DFT results

B2CHg3Ru9 (P-3m1) | AM05 (remark: doubtful: it includes the strain energy of another functional's geometry) | ΔE_mix vs. Pm-3m Ru3HgC and Pm-3m Ru3HgB 2.321 meV atom⁻¹